First-principles data

a-ZrO2-coated a-Al2O3, Al atom (bonded to 4 O at 1.76 to 1.82 Å; 2.7 Å from the defect's centre; 3.1 Å into the amorphous Al2O3 from the interface) at an O vacancy (charge +2; 4.2 Å into the amorphous Al2O3 from the interface) in a stack by HSE06 ΔSCF (remark: atoms' shifts narrowly missed their lab check; one small model of the interface; includes a wider rearrangement of the stack; the frozen core made Al's shifts 12% off in test molecules) -> EB(Al 2p, with defect) − EB(Al 2p, same atom without defect) 0.59 eV
Al2O3 on (001) silicon, Al atom (bonded to 4 O at 1.75 to 1.79 Å; 3.2 Å from the defect's centre; 1.7 Å into the amorphous Al2O3 from the interface) at a Si dangling bond (backed by two Si and one O) with P in place of the Si (charge -1; spin moment 1 μB; 0.8 Å into the Si from the interface) in a stack by HSE06 ΔSCF (remark: atoms' shifts narrowly missed their lab check; one small model of the interface; the mean of any spin-split line; includes a wider rearrangement of the stack; the frozen core made Al's shifts 12% off in test molecules) -> EB(Al 2p, with defect) − EB(Al 2p, same atom without defect) -0.46 eV
Al2O3/GaN(0001) interface, Al atom (bonded to 5 O at 1.81 to 1.98 Å; 2.3 Å from the defect's centre; 2.2 Å into the amorphous Al2O3 from the interface at the Ga face (0001) of GaN) at an O vacancy (charge +2; 1.1 Å into the amorphous Al2O3 from the interface at the Ga face (0001) of GaN) in a stack by HSE06 ΔSCF (remark: atoms' shifts narrowly missed their lab check; one small model of the interface; the glass has partly ordered; includes a wider rearrangement of the stack; the frozen core made Al's shifts 12% off in test molecules) -> Al 2p XPS peak shift toward higher binding energy from the average position inside the amorphous Al2O3 before the defect is introduced 0.72 eV